{"formula": "Fe₃Ni₁₂Ga", "sg": "P4/mmm", "xc": "r²SCAN", "log moment slope with log volume": 0.54, "hydrostatic bulk modulus [GPa]": 208}
{"formula": "Sr2Ca4La", "sg": "P3m1", "xc": "r²SCAN", "log moment slope with log volume": 0.01, "hydrostatic bulk modulus [GPa]": 16.6}
{"formula": "Cu₃CoS₄", "sg": "I4̄2m", "xc": "r²SCAN", "log moment slope with log volume": 1.74, "hydrostatic bulk modulus [GPa]": 87.4}
{"formula": "Y4ZnGa3", "sg": "Pmm2", "xc": "r²SCAN", "log moment slope with log volume": -1.23, "hydrostatic bulk modulus [GPa]": 68.6}